Re₅Fe₃ (Cmmm) by r²SCAN → Debye characteristic temperature from elastic data 436.6 K
AgScSiSe4 (I-4) by r²SCAN → Debye characteristic temperature from elastic data 182.3 K
SrC₂-II by PBEsol → Debye characteristic temperature from elastic data 260.9 K
SrSbO3 (C2/m) by PBEsol → Debye characteristic temperature from elastic data 391.2 K